First-principles data

| Formula | Space group | System | Method | Remark | Surface energy [J/m2] |
|---|---|---|---|---|---|
| Ga3PAsSb | Imm2 | (100) surface, 4.1 Å film | PBE | - | 0.42 |
| HfZrTi₄N₆ (100) | #12 | 9.2 Å film | PBEsol | - | 2.97 |
| YAuZn4 | P6/mmm | (11-20) surface, 4.4 Å film | r2SCAN+rVV10 | doubtful: it includes the strain energy of another functional's geometry | 1.29 |
| HfZrS₄ (010) | #14 | 12.5 Å film | PET-OMat-S (machine-learned potential) | - | 0.33 |
| NbVO₅ (100) | #31 | 5.6 Å film | PET-MAD-S 1.6+D3(BJ) (machine-learned potential) | - | 0.67 |
| C49 HfSi₂ (001) | - | 9.1 Å film | PET-OMat-S (machine-learned potential) | - | 1.52 |
| Cu2Sb-type Fe₂As (100) | - | 5.5 Å film | PET-OMat-S (machine-learned potential) | - | 1.44 |
| B11 TiCu (101) | - | 8.3 Å film | PET-OMat-S (machine-learned potential) | - | 2.14 |
| PtNiSi₂ (110) | #99 | 9.2 Å film | LDA | doubtful: it includes the strain energy of another functional's geometry | 1.03 |
| In₃Al₂PAs₄ (11-20) | #160 | 8.4 Å film | SCAN | doubtful: it includes the strain energy of another functional's geometry | 0.61 |
| hübnerite (MnWO₄) | - | (001) facet, 7.5 Å film | PBEsol | - | 1.21 |
| β-Ge₃N₄ (0001) | #176 | 7.8 Å film | PET-OMAD-S (machine-learned potential) | - | 2.10 |